Calculated properties

- tetragonal MoWNb₂Ba₄O₁₂ [No. 141]: r2SCAN meta-GGA volume 13.6 Å³/atom